BaCa4Se5 (C2/m) was studied in r²SCAN+rVV10, where its effective mass of electrons equals 0.41 m₀.